First-principles data

SrV4O9 (P4/n) | r2SCAN+U | MFP above which phonons contribute half of κ_L at 600 K from the Boltzmann transport equation with r²SCAN+U: 20.3 nm | Γ_4ph/Γ_total of heat-carrying phonons at 600 K (r2SCAN+U, BTE): 12.6 %
Ca(VO)2(PO4)2 (Fdd2, orthorhombic) | r2SCAN+U | MFP above which phonons contribute half of κ_L at 600 K from the Boltzmann transport equation with r²SCAN+U: 9.5 nm | Γ_4ph/Γ_total of heat-carrying phonons at 600 K (r2SCAN+U, BTE): 24.9 %
Gd3FeO6 (Cmc21) | r2SCAN+U | MFP above which phonons contribute half of κ_L at 600 K from the Boltzmann transport equation with r²SCAN+U: 26.1 nm | Γ_4ph/Γ_total of heat-carrying phonons at 600 K (r2SCAN+U, BTE): 9.9 %